Calculations on the point defect As(S) (2-fold site) in B2 S4 Sr1 (#148) (1 in 24) with PBEsol+D3(BJ) yield a calculated widest gap near the Fermi level of 1.601 eV and a calculated gap between filled and empty levels of 0.346 eV.